When ordered Sr2Si0.75Ge0.25O4 (P1) is calculated with sX-LDA, the calculated band gap is 5.72 eV.
When C1 Cl4 Lu4 Si1 (P2/m) is calculated with SevenNet-l3i5+D3(BJ) (machine-learned potential), the bulk modulus is 40 GPa.
We ran PBEsol on Ba2 Li3 N4 Nb1 (C2/c) and found that its calculated band gap is 2.46 eV.
When Al2 Ba1 Te4(101) (P4/nbm) (13.1 Å thick film) is calculated with r2SCAN, the electron affinity is 3.47 eV.